Computed values

crystal & space group & functional & V/N [Å³/atom] \\
\hline
Li$_2$SnPbSe$_3$ & Cm, No. 8 & r2SCAN & 25.2 \\